{"compound": "H_i defect in amorphous In-Sn oxide, cation ratio In:Sn = 5:1", "system": "155-atom sample no. 6, Fermi level at the conduction band minimum, against ½H2", "method": "HISS", "remark": "a learned potential made the glass; not checked against measurements; includes a lasting rearrangement of the glass", "E_form at the most stable site (OH beside 2 trapped e⁻, q = -1) [eV]": 0.61}
{"compound": "V_O in amorphous In-Ga-O (In:Ga = 1:1 at. ratio)", "system": "180-atom sample no. 1, Fermi level at the conduction band minimum, against ½O2", "method": "DFT-HSE06", "remark": "a learned potential made the glass; not checked against measurements", "min. E_f over sites (charge state +2) [eV]": 1.53}
{"compound": "interstitial H in amorphous InGaZnO4 of low density (4.75 g/cm³)", "system": "168-atom sample no. 3, Fermi level at the conduction band minimum, against ½H2", "method": "DD-PBE0", "remark": "a learned potential made the glass; not checked against measurements", "E_form at the most stable site (OH beside 2 trapped e⁻, q = -1) [eV]": -0.78}
{"compound": "interstitial H in amorphous In-Ti oxide (In:Ti = 5:1)", "system": "155-atom sample no. 5, Fermi level at the conduction band minimum, against ½H2", "method": "DFT-r2SCAN", "remark": "a learned potential made the glass; not checked against measurements; includes a lasting rearrangement of the glass", "E_form at the most stable site (OH beside 2 trapped e⁻, q = -1) [eV]": 0.21}